Computed values

[PBEsol on HSE06 geometries] corundum (alumina), C–Zn complex (C_{O}–Zn_{Al}), charge -1, spin 1, about C1 symmetry, nucleus: Al with 5 O at 1.86 to 1.97 Å and 1 C at 2.07 Å, 2.07 Å from the atom with the most spin: quadrupole coupling eQVzz/h of ²⁷Al = -3.97 MHz, net spin on the atom (in its Voronoi cell) = 0.059 electrons
[DD-PBE0 on HSE06 geometries] wurtzite AlN in P63mc, vanadium (V, which isn't a vacancy) on Al's site, charge +1, spin 1/2, about Cs symmetry, nucleus: Al with 4 N at 1.87 to 1.93 Å, 3.07 Å from the atom with the most spin, mean of 2 alike (remark: sensitive to the k-mesh): quadrupole coupling eQVzz/h of ²⁷Al = 5.96 MHz, net spin on the atom (in its Voronoi cell) = 0.004 electrons
[DD-PBE0 on HSE06 geometries] rutile GeO2 in P42/mnm, Al on Ge's site next to Al on Ge's site, charge -1, spin 1/2, about Cs symmetry, nucleus: Al with 6 O at 1.84 to 1.97 Å, part of the defect, 1.97 Å from the atom with the most spin: quadrupole coupling eQVzz/h of ²⁷Al = -4.27 MHz, net spin on the atom (in its Voronoi cell) = -0.006 electrons
[hybrid DFT (HSE06)] C in Fd-3m, Al on C's site next to S on C's site, charge 0, spin 1/2, about Cs symmetry, nucleus: Al with 6 C at 1.74 to 2.33 Å and 1 S at 2.01 Å, part of the defect, 2.01 Å from the atom with the most spin: quadrupole coupling eQVzz/h of ²⁷Al = 29.8 MHz, field-gradient asymmetry η = 0.01, net spin on the atom (in its Voronoi cell) = 0.003 electrons, net p spin on the atom (in its PAW sphere) = -0.003 electrons, net d spin on the atom (in its PAW sphere) = 0.003 electrons